Computed values

formula & case & theory & remark & log10 of the reactive uptake coefficient at 300 °C, excluding site blocking by the layer \\
\hline
the reaction Ru(C2H5)Cp(CO)2* → Ru(C2H4)Cp(CO)2* + H* on Ru(0001) precovered with 7.5 NH per nm² & 1.59 nm² cell & harmonic transition-state theory on RPBE//rev-vdW-DF2 & may be too fast, as any rise to the separated fragments isn't counted & -27.9 \\
the reaction MoOCl4* → MoOCl3* + Cl* on Mo(321) precovered with 10.8 O per nm² & 1.11 nm² cell & harmonic transition-state theory on RPBE//rev-vdW-DF2 & the barrier may be too high, as the path starts above the reactants' lowest state; the layer rearranges into a higher form than its reference, and a lower one may exist; may be too fast, as any rise to the separated fragments isn't counted & -5.1 \\
elementary step HCl* → Cl* + H* on O/Ir(111) (O precoverage 5.8 nm⁻²) & 1.03 nm² surface supercell & harmonic transition-state theory on r2SCAN+rVV10//rev-vdW-DF2 & the same calculation in rev-vdW-DF2 missed its lab check on clean surfaces' barriers; any barrier to entering the layer is left out & 0.0 \\
surface reaction Rh(acac)3(ads) → Rh(acac)2(ads) + acac(ads) on Rh(111) at an initial H coverage of 5.1 nm⁻² & 1.57 nm² cell, acac: acetylacetonate & harmonic transition-state theory on RPBE//rev-vdW-DF2 & any barrier to entering the layer is left out; DFT didn't follow the whole path; may be too fast, as any rise to the separated fragments isn't counted & -32.4 \\
reaction Cu(hfac)2* → Cu(hfac)* + hfac* on Al-terminated θ-CuAl2(001) precovered with 1.1 hfac per nm² & 1.83 nm² cell, hfac: hexafluoroacetylacetonate & harmonic transition-state theory on optB88-vdW//rev-vdW-DF2 & the same calculation in rev-vdW-DF2 missed its lab check on clean surfaces' barriers; the layer rearranges into a higher form than its reference, and a lower one may exist; only an estimate, as no saddle converged; may be too fast, as any rise to the separated fragments isn't counted & 0.0 \\
reaction Ni(CO)4* → Ni(CO)3* + CO* on Al/Ni-terminated NiAl(110) precovered with 6.4 CO per nm² & 0.94 nm² surface supercell & harmonic transition-state theory on rev-vdW-DF2 & this method missed its lab check on clean surfaces' barriers; any barrier to entering the layer is left out; may be too fast, as any rise to the separated fragments isn't counted & -6.1 \\
SiH2Cl2* → SiHCl2* + H* on Si-terminated C54-TiSi2(111) with 10.3 Cl/nm² preadsorbed & 1.36 nm² surface supercell & harmonic transition-state theory on RPBE//rev-vdW-DF2 & the layer has a lower arrangement that the search missed; the surface itself rearranges; counts from the reactant's rearranged layer; the top may be too high, as its layer is in a higher form than the reactant's; may include a further rebuilding of the surface & -26.0 \\